DFT results

Compound & Symmetry & Method & Result \\
\hline
C7H9BrClNO4 & P-1 & r2SCAN + SOC & VB spin splitting 0.00 meV; valence-band spin-splitting constant 0.00 eV Å; CB spin splitting 0.00 meV; conduction band spin splitting parameter α$_{c}$ 0.00 eV Å \\
W3Al8 & C2/m & r2SCAN & bulk modulus 164 GPa \\